Computed values

| compound | symmetry | method | remark | energy of mixing from LaSb and LaAs in the Fm-3m structure [meV/atom] |
|---|---|---|---|---|
| ordered LaSb0.75As0.25 | Pm-3m | SCAN | doubtful: it includes the strain energy of another functional's geometry | 33.31 |